DFT results

formula & case & method & remark & energy of the transition state less that on the clean surface, both relative to the gas [eV] \\
\hline
the reaction CpH* → (Cp)* + H* on Al/Ni-terminated NiAl(110) precovered with 6.4 Al(CH3) per nm² & 0.94 nm² cell & RPBE//rev-vdW-DF2 & the layer rearranges into a higher form than its reference, and a lower one may exist; it binds differently on the clean surface & 3.22 \\
Mo(C$_6$H$_6$)(CO)* dissociation into Mo(CO)* and C$_6$H$_6$* on O-precovered Mo(110) (8.0 O/nm²) & in-plane cell area 1.12 nm² & RPBE//rev-vdW-DF2 & the barrier may be too high, as the path starts above the reactants' lowest state; the layer rearranges into a higher form than its reference, and a lower one may exist; only an estimate, as no saddle converged; it binds differently on the clean surface & 2.74 \\
reaction Rh(acac)(cod)* → Rh(cyclo[CH2CH2CHCHCH2CHCHCH])(acac)* + H* on Rh(111) precovered with 10.2 H per nm² & 1.57 nm² cell, acac: acetylacetonate, cod: 1,5-cyclooctadiene & RPBE//rev-vdW-DF2 & it binds differently on the clean surface & 0.59 \\
reaction HI* → H* + I* on Al-terminated θ-CuAl2(001) precovered with 13.7 O per nm² & in-plane cell area 1.46 nm² & RPBE//rev-vdW-DF2 & the layer has a lower arrangement that the search missed; the barrier may be far too high, as the path may not begin at the reactant's lowest pose; the saddle has no imaginary mode on a rigid slab; the surface itself rearranges; counts from the reactant's rearranged layer; the top may be too high, as its layer is in a higher form than the reactant's; may include a further rebuilding of the surface; the saddle is mainly another motion than the bond's breaking; it binds differently on the clean surface & 1.85 \\
the reaction CH3CH2OH* → CH3CHOH* + H* on Ru(0001) precovered with 1.9 (EtCp) per nm² & 1.59 nm² cell & optB88-vdW//rev-vdW-DF2 & the same calculation in rev-vdW-DF2 missed its lab check on clean surfaces' barriers; it binds differently on the clean surface; the clean surface's cell may differ in width & 0.45 \\
reaction O2* → 2 O* on Ir(111) precovered with 1.2 (MeCp) per nm² & in-plane cell area 1.61 nm² & r2SCAN+rVV10//rev-vdW-DF2 & the same calculation in rev-vdW-DF2 missed its lab check on clean surfaces' barriers; the clean surface's cell may differ in width & -0.20 \\
Si$_3$H$_8$* → SiH$_3$SiH$_2$SiH$_2$* + H* on Si-terminated C54-TiSi$_2$(111) with 10.3 Cl/nm² preadsorbed & in-plane cell area 1.36 nm² & rev-vdW-DF2 & this method missed its lab check on clean surfaces' barriers; the layer has a lower arrangement that the search missed; the surface itself rearranges; counts from the reactant's rearranged layer; the top may be too high, as its layer is in a higher form than the reactant's; may include a further rebuilding of the surface; it binds differently on the clean surface & 2.24 \\